DFT-HSE06 predicts that the (0 1 0) face of Ca3C3Cl2 (space group Cmcm, no. 63) (terminated by half a plane of Cl over Cl, from the bulk band edges) has an electron affinity (EA) of 3.05 eV. DFT-HSE06 gives the (2 0 -1) face of Nb2Mg3O8 (space group C2/m, no. 12) (terminated by O over Nb, from the bulk band edges) an electron affinity (EA) of 3.99 eV. DFT-HSE06 gives the (1 0 0) face of kyawthuite (BiSbO4) (terminated by half a plane of Bi over O, from the bulk band edges) an electron affinity (EA) of 1.99 eV. DFT-r2SCAN predicts that the (1 0 5) face of MgCu2SiS4 (space group I-42m, no. 121) (terminated by Cu over S and Mg, from the bulk band edges) has an electron affinity (EA) of 3.08 eV. r²SCAN+U gives the (2 0 1) face of Nb2CoSr3O9 (space group C2/m, no. 12) (terminated by Sr2O2 (out of Sr3O3) over CoNb2O6, from the bulk band edges) an electron affinity (EA) of 1.03 eV. DFT-HSE06 gives the (0 1 0) face of K2GeAs2 (space group Ibam, no. 72) (terminated by K over As, from the bulk band edges) an electron affinity (EA) of 1.67 eV. DFT-HSE06 predicts that the (132) surface of MgHg2Se3 (space group Imm2) (ending in MgHg2Se3 over MgHg2Se3, from the bulk band edges) has an electron affinity (EA) of 5.08 eV. DFT-HSE06 gives the (1 0 0) face of Li2GeO3 (space group Cmc21, no. 36) (terminated by Li over O, from the bulk band edges) an electron affinity (EA) of 1.72 eV. DFT-HSE06 gives the (1 0 1) face of C8H8DyNO9 (space group P-1, no. 2) (terminated by O over O and H, from the bulk band edges) (remark: 4f levels left out) an electron affinity (EA) of 2.71 eV. DFT-HSE06 predicts that the (1 0 0) face of CoNa3O3 (space group P-1, no. 2) (terminated by Na over Co, from the bulk band edges) has an electron affinity (EA) of 1.35 eV. DFT-r2SCAN predicts that the (1 0 0) face of UPb2TeO8 (space group P21/c, no. 14) (terminated by half a plane of Pb over 2 O, from the bulk band edges) has an electron affinity (EA) of 3.33 eV. r²SCAN+rVV10 predicts that the (1 1 0) face of AlCl3 (space group C2/m, no. 12) (terminated by Cl over Al, from the bulk band edges) has an electron affinity (EA) of 3.46 eV. r²SCAN+rVV10 predicts that the (0 0 1) face of InSb2S4F (space group C2/m, no. 12) (terminated by S over In, from the bulk band edges) has an electron affinity (EA) of 4.50 eV. DFT-r2SCAN predicts that the (11-20) face of CuSmO2 (space group R-3m, no. 166) (terminated by CuSmO2 over CuSmO2, from the bulk band edges) (remark: 4f levels left out) has an electron affinity (EA) of 1.41 eV. DFT-r2SCAN gives the (210) surface of Na3OCl (space group Pm-3m) (ending in Na2O over NaCl, from the bulk band edges) an electron affinity (EA) of 1.37 eV. DFT-r2SCAN predicts that the (1 1 0) face of CsTh2P3O12 (space group C2/c, no. 15) (terminated by O (out of PO) over 2 O, Cs, P (out of PO) and O, from the bulk band edges) has an electron affinity (EA) of 2.39 eV. DFT-HSE06 gives the (1 1 0) face of La4As2O3S6 (space group Iba2, no. 45) (terminated by S over As and S, from the bulk band edges) an electron affinity (EA) of 3.22 eV. DFT-HSE06 predicts that the (001) surface of Ba4SrSn5O15 (space group P4/mmm) (ending in BaO over SnO2, BaO, SnO2 and SrO, from the bulk band edges) has an electron affinity (EA) of 2.09 eV. DFT-HSE06 gives the (201) surface of YAlGeO5 (space group Pbam) (ending in O over O, from the bulk band edges) an electron affinity (EA) of 1.85 eV. DFT-r2SCAN gives the (1 0 0) face of GaCuSiSe4 (space group I-4, no. 82) (terminated by half a plane of Se over CuGaSi, from the bulk band edges) an electron affinity (EA) of 4.17 eV. DFT-HSE06 predicts that the (0 1 0) face of SnCrO4 (space group P21/c, no. 14) (terminated by O over O and CrSn, from the bulk band edges) has an electron affinity (EA) of 5.76 eV. DFT-HSE06 gives the (0001) face of Pb8InRb5 (space group R-3m, no. 166) (terminated by half a plane of Rb over Pb, from the bulk band edges) an electron affinity (EA) of 1.80 eV. DFT-HSE06 predicts that the (10-11) surface of Sr3CaMnO6 (space group R-3c) (ending in Sr over O, from the bulk band edges) has an electron affinity (EA) of 1.24 eV. DFT-HSE06 gives the (1 1 1) face of C8H4N4O2Pb (space group C2221, no. 20) (terminated by H over 2 N, from the bulk band edges) an electron affinity (EA) of 2.57 eV.